Calculations on an As interstitial defect in HfO2 (No. 29) (ground-state configuration along the migration path) with r2SCAN (remark: a rival form or path lies close; not checked against measurements) yield a P_min (q = -1, EF at VBM), lowest principal value of the elastic dipole tensor Pij (P > 0 for expansion) of 21.0 eV, an intermediate principal component of the defect elastic dipole in charge state -1, Fermi energy at the valence-band maximum, positive for a defect that expands the host of 34.6 eV and a largest principal elastic dipole component, q = -1, Fermi level referenced to and set at the VBM (positive sign for lattice dilation) of 39.7 eV.
Calculations on O adatom on the Ir(111) surface with an initial F areal density of 11.6 nm⁻² (surface cell area 1.03 nm²) with r2SCAN+rVV10//rev-vdW-DF2 (remark: the same calculation in rev-vdW-DF2 missed its lab check on clean surfaces) yield a ΔE_form (ref. H2O(g) and H2(g)) of 0.62 eV and a ΔE_ads relative to the clean surface (positive = weaker adsorption) of 0.20 eV.